formula & system & method & remark & minimum Al-Nb distance between adsorbate Al and surface Nb [Å] & minimum Cl-Nb distance between adsorbate Cl and surface Nb [Å] & largest Al-Cl bond length change, adsorbed minus free molecule [Å] \\
\hline
AlCl₃ adsorbed on the clean Nb(110) surface & molecular adsorption, coverage 0.81 nm⁻² & r2SCAN+rVV10 & at best metastable, as a reacted form is lower in r2SCAN+rVV10 & 2.73 & 2.76 & 0.156 \\